{"formula": "rosiaite-type O₆Sb₂Sr", "case": "T/K = 600", "xc": "r²SCAN", "median free path of the heat carriers [nm]": 16, "median group speed of heat-conducting phonon modes [km/s]": 2.7, "median relaxation time τ of the heat carriers [ps]": 6.0}